Calculated properties

r2SCAN predicts that a Ga atom (with a share of the trapped electrons; neighbours O at 1.92, 1.95 and 2.05 Å; nearest metal In at 2.72 Å; 3.22 Å from the defect) at interstitial H (charge -1; as a hydroxyl; nearest metals Zn at 2.6 Å, In at 2.7 Å, In at 2.8 Å, In at 3.0 Å and Ga at 3.2 Å) in amorphous In-Ga-Zn oxide (In:Ga:Zn = 2:2:1) (remark: a learned potential made the glass; metals trap two of the electrons, and in HSE06 such forms are almost never as stable as charge +1; includes a lasting rearrangement of the glass) has a sphere-projected s population difference for the same atom (defective minus defect-free) of 0.20.

HISS predicts that O-site Br in low quartz (silica) (net spin moment: 0 μB for charge +1, 1 μB for charge 0) (remark: such values missed their lab check) has a vertical optical ionization energy, electron to the conduction band, initial charge state 0 of 6.06 eV and a vertical emission energy for radiative hole capture at charge state 0 of 2.91 eV.

rev-vdW-DF2//r2SCAN+rVV10 predicts that the reaction 1/2 S2(g) → S(surface) on S adsorbed on clean Mo(100), coverage 2.5 nm⁻² (in-plane supercell area: 0.79 nm2) (remark: r2SCAN+rVV10 missed its lab check; r2SCAN+rVV10's magnetism here may be an artefact) has an average reaction energy from zero to this coverage of -4.36 eV and an avg. reaction energy, initial coverage 1.3 nm⁻², final coverage as stated of -4.52 eV.

LAK on r2SCAN geometries predicts that β-Ga2O3:Al (C2/m) with [Al] = 1.6×10²¹ cm⁻³ (4.17% of the Ga sites) (dopants: neutral and periodic, site neighbors: 6 O, lattice: undoped r2SCAN, site symmetry: m, SOC: off) (remark: not checked against measurements; another form is close in energy, and other methods may prefer it) has a calculated occupied–unoccupied gap of the doped cell on the sampled k-grid of 3.261 eV.

CCSD(T)//ωB97X-D3(BJ) predicts that the gas-phase dissociative ionization e⁻ + C3F3 → CF2C⁺ + CF + 2 e⁻ (parent molecule: trifluoropropargyl radical) (remark: not checked against measurements) has a 0 K thermochemical limit for the reaction of 15.96 eV.

r2SCAN ΔSCF gives an In atom (neighbours O at 2.15, 2.15, 2.17, 2.21, 2.22 and 2.44 Å; nearest metal In at 3.24 Å; 2.68 Å from the defect) at interstitial H (charge +1; as a hydroxyl; nearest metals Zn at 2.3 Å, In at 2.6 Å, In at 2.7 Å, In at 2.7 Å and Zn at 3.0 Å) in non-crystalline In–Ga–Zn oxide with [In]:[Ga]:[Zn] = 5:1:3 (remark: not checked against measurements; a learned potential made the glass; without the cell's charged background, about 0.2 eV higher per unit of positive charge) an In 3d core-level binding energy shift relative to the In average in the defect-free film of 0.27 eV.

HSE06-D3(BJ)//r2SCAN+rVV10 gives an inhibitor layer of (dimethylamino)trimethylsilane (bound by SiMe3(NMe2) + H* → SiC3H9* + C2H7N) on OH- and NH-terminated β-Si3N4(0001) (6.0 OH/nm², 6.0 NH/nm²) (1.50 nm² periodic slab model) (remark: r2SCAN+rVV10 missed its lab check on layers' densities and losses; the slab has a lower form) a reaction energy per added molecule from 0 to 0.7 per nm² of -1.11 eV, a reaction energy per added molecule from 0.7 to 1.3 per nm² of -1.15 eV, a reaction energy per added molecule from 1.3 to 2 per nm² of -1.15 eV and a reaction energy per added molecule from 2 to 2.7 per nm² of -0.16 eV.

scalar-relativistic LDA gives an isolated pair of neutral Mn and As atoms (lowest electronic state found, relative to the separate atoms) (remark: not checked against measurements) an interaction energy at a separation of 1.2 Å of 37.69 eV, an interaction energy at a separation of 1.3 Å of 22.89 eV, an interaction energy at a separation of 1.4 Å of 12.95 eV, an interaction energy at a separation of 1.5 Å of 6.575 eV, an interaction energy at a separation of 1.6 Å of 2.565 eV and an interaction energy at a separation of 1.8 Å of -1.333 eV.

HSE06 ΔSCF gives a Si atom (bonded to 1 O at 1.68 Å and 3 Si at 2.30 to 2.33 Å; 3.9 Å from the defect's centre; 1.1 Å into the Si from the interface) at a Si vacancy (charge -1; spin moment 1 μB; 1.0 Å into the Si from the interface) in a stack of SiO2/Si(110) interface (remark: atoms' shifts narrowly missed their lab check; one small model of the interface; the mean of any spin-split line; the frozen core made Si's shifts 12% too large in test molecules) a Si 2p core-level shift relative to the mean binding energy inside defect-free Si of 0.14 eV.

B2GP-PLYP-D3(BJ)//ωB97X-D3(BJ) predicts that dissociative ionization of gaseous TiH by electron impact to give Ti + H⁺ + 2 e⁻ (remark: not checked against measurements; a ground state's spin is unsure) has a 0 K thermochemical limit for the reaction of 15.68 eV.

r2SCAN+rVV10 gives orthorhombic Pca2_1 Hf0.5Zr0.5O2 with La and Ge on 12.5% and 6.25% of the cation sites and compensating V_O on 3.12% of the O sites (stress-free, single Hf13Zr13La4Ge2O62 special quasirandom structure, collective polarization reversal through the Pbcm intermediate with oxygen crossing the cation planes) (remark: includes an atom's hop to another site) a mean distance moved by the anions relative to the cations of 0.849 Å and a mean effective charge of an anion over its switching displacement of -2.00 e.

PBEsol on r2SCAN geometries gives the recoil ejection of OH from the surface of aminated monoclinic HfO2(001), with 3.8 bridging NH2 and 3.8 bridging OH per nm² (kick along the outward normal to the group OH as a whole, which has 2 O-Hf bonds to the surface and whose O lies 1.69 Å below the highest atom, 1.06 nm² cell at 0 K) (remark: not checked against measurements) a frozen-fragment dissociation energy for loss of neutral OH of 6.92 eV.

ωB97M-V//ωB97X-D3(BJ) predicts that the gas-phase electron-impact dissociative ionization LaCl3(PH3) + e⁻ → Cl⁺ + LaCl2(PH3) + 2e⁻ (remark: not checked against measurements) has a 0 K thermochemical limit for the reaction of 18.51 eV.

ωB97M(2)//PBE0-D3(BJ) gives the gas-phase reaction PMe2(SiH3) → PMe2 + SiH3 a bond strength as the dissociation enthalpy at T = 298 K of 289.1 kJ mol⁻¹.

r2SCAN-D4//ωB97X-D3(BJ) predicts that the gas-phase oxidative addition CoCp(CO) + CH3CH2I → Co(C2H5)CpI(CO) (remark: the same calculation in ωB97M-V missed its lab check on activation energies; spin-contaminated; backside and radical paths weren't searched) has a ΔH‡(298 K) relative to separated reactants on the singlet surface of 27.0 kJ mol⁻¹.

optB88-vdW//rev-vdW-DF2 predicts that breakdown of CCHC(C)CHCCHC already adsorbed on ruthenium (10-11) into CHCCHC(C)CHC* and adsorbed C (remark: not checked against measurements) has a reaction energy E_rxn, non-interacting separate adsorbates of -0.06 eV.

LAK predicts that orthorhombic Ca2Cu (space group Pnma) (r2SCAN-optimized geometry with lattice parameters b < a < c) (remark: without dispersion, so weakly bound layers or chains may lie too far apart) has an average carrier speed at the Fermi level of 5.08 ×10⁵ m/s.

RPBE//r2SCAN+rVV10 gives the reaction PhSH → SH* + C6H5* (PhSH = benzenethiol) on clean TiN(100) (1.16 nm² periodic slab model) (remark: r2SCAN+rVV10 missed its lab check on barriers) a transition-state energy relative to the adsorbed state of 0.91 eV and a TS energy relative to separated reactants of 1.22 eV.

ωB97M-V/SMD//B3LYP-D4 predicts that the aqueous Si(SiH3)3–Cl + F⁻ reaction (Si–Cl scission, cluster model of Si after halogen etching) (4 added explicit waters, c(etchant) = 1 mol/L, along the associative path) (remark: this method missed its lab check; no saddle was found, so a constrained structure stands in for it) has a ΔG of TS1 for Si-F bond formation at 25 °C with respect to the separate reactants of 27.1 kJ mol⁻¹ and a free energy of the second transition state (Si–Cl bond breaking) relative to the isolated reactants at 25 °C of 16.7 kJ mol⁻¹.

r2SCAN predicts that a Ga atom (bonded to 4 O; 3.11 Å from the defect) at an O vacancy (charge +2; the missing O was bonded to 2 In and 1 Zn; nearest metals Zn at 2.1 Å, In at 2.2 Å, In at 2.4 Å, Ga at 3.1 Å and Ga at 3.4 Å) in InGaZnO4 in the amorphous state (remark: not checked against measurements; a learned potential made the glass; without the cell's charged background, about 0.2 eV higher per unit of positive charge; with the core hole its sign may differ) has a ΔE_B(Ga 1s, initial state) with respect to the pristine-film Ga average of 0.04 eV and an initial-state Ga 1s core-level binding energy shift relative to the same atom in the defect-free structure of 0.04 eV.

LAK on r2SCAN geometries predicts that an In atom (bonded to 6 O; 3.72 Å from the defect) at an O vacancy holding two H (charge 0; as two H on metals; the missing O was bonded to 3 In and 1 Ga; nearest metals Ga at 1.9 Å, In at 2.2 Å, In at 2.3 Å, In at 2.5 Å and In at 3.4 Å) in amorphous In-Ga oxide (In:Ga = 2:1) (remark: such values missed their lab check, which had only other elements; a learned potential made the glass) has an indium-115 quadrupolar coupling C_Q of 94 MHz.

HSE06-D3//r2SCAN+rVV10 predicts that PH3 adsorbate on a substrate-free WS2 monolayer (adsorbed as the whole molecule, 0.72 per square nanometre) (remark: not checked against measurements) has an E_ads (negative for stable adsorption) of -0.30 eV.

HSE06 on r2SCAN+rVV10 geometries predicts that polar Pca2₁ ZrO2 with cation-site Y and anion-site F fractions of 3.12% and 1.56% respectively (zero external stress, single Zr31YO63F SQS cell, concerted ferroelectric switching via tetragonal geometry) has a calculated band gap E_g (at the transition state) of 5.80 eV.

ωB97X-D3(BJ) gives gaseous IrCp(CO)(PH3) (name: carbonyl(cyclopentadienyl)(phosphine)iridium) a q_Hirshfeld(Ir) of -0.05 e, a Hirshfeld charge on the Cp ligand of -0.01 e, a q_Hirshfeld(CO) of -0.11 e and a Hirshfeld partial charge on the phosphine ligand of 0.17 e.

B3LYP-D4/C-PCM predicts that the third intermediate in the aqueous oxidation of the Si-H bond of Si(OH)F2-H by peracetic acid (3 further explicit waters, etchant at 1 mol/L, multistep oxidation; at this point: adduct) has a distance between the central Si and the leaving H of 1.482 Å.

r2SCAN+rVV10//rev-vdW-DF2 predicts that an adlayer of acac on Ni/Si-terminated NiSi(010) (axes b < a < c) (1.16 nm² cell, acac: acetylacetonate) (remark: not checked against measurements; at best metastable in rev-vdW-DF2; a forced packing, past saturation) has an average formation energy per adsorbate at a coverage of 5.2 nm⁻², relative to gas-phase CH4, H2O and H2 of 5.74 eV.

r2SCAN+rVV10 gives Zr(NEtMe)4 adsorbed on Si0.5Ge0.5(100)-(2×1), with one Cl on each dimer atom (adsorbed as the whole molecule, 0.41 per square nanometre) (remark: the gap nearly closes, so it's sensitive to the cell and method; one random arrangement of the alloy) a deformation energy of the surface of 0.01 eV, an adsorbate deformation energy of 0.07 eV, an interaction energy of the deformed adsorbate and surface of -0.77 eV and a nonlocal dispersion contribution to the adsorption energy of -0.53 eV.

r2SCAN+rVV10 gives a vacuum-separated Hf0.5Zr0.5O2 (010) slab containing 6 cation layers and constructed from the monoclinic structure (space group P21/c) (ordering: alternating Hf/Zr planes, surface substitution: O → NH, 1 per face per cell, cell area: 27 Å²) (remark: not checked against measurements; sensitive to the arrangement of H; the k-mesh can miss a band edge) an IP (average of both sides) of 6.45 eV, a mean electron affinity of the two faces of 2.98 eV and a calculated band gap E_g (counting any surface states) of 3.47 eV.

RPBE on rescaled r2SCAN geometries predicts that one nitrogen atom introduced into the amorphous Ta36Si14N50 structure (in one cell, at the most stable site, with nearby atoms Si 1.74, Si 1.79, Ta 2.16, Ta 2.18 Å away, without zero-point energy) (remark: not checked against measurements; a cell of the glass isn't fully settled; a learned potential made the glass) has an E_sol (most stable site, per atom, vs. N2 gas) of -1.20 eV.

r2SCAN molecular dynamics gives one impact of a neutral 5 eV Ar atom on graphite(0001) slab (impact at 60° to the surface normal on a slab at 0 K, incoming line at perpendicular distances of 1.62 and 0.99 Å from two uppermost C atoms, depth positive below the highest host atom and negative above) (remark: the total energy wasn't well conserved; one trajectory, not a mean) a projectile kinetic energy at 88.4 fs of 3.59 eV, a projectile kinetic energy at 104 fs of 3.69 eV, a projectile kinetic energy at 119.6 fs of 3.77 eV, a projectile kinetic energy at 150.7 fs of 3.82 eV and a projectile kinetic energy at 166.3 fs of 3.82 eV.

HSE06 (relaxed in HSE06) predicts that H at an interstitial site in amorphous In-Ga-Zn oxide (In:Ga:Zn = 3:1:2 at. ratio) (N = 168 atoms, sample 5) (remark: a learned potential made the glass; the activation energy is too high, to judge by measurements; the highest saddle's energy is only estimated) has a long-range E_m from the lowest-energy site in the +1 charge state of 1.23 eV.

ωB97M-V//ωB97X-D3(BJ) predicts that the dissociation of HfClBr3⁻ into HfBr3⁻ and Cl in the gas phase (remark: not checked against measurements) has a 0 K dissociation energy of 5.16 eV.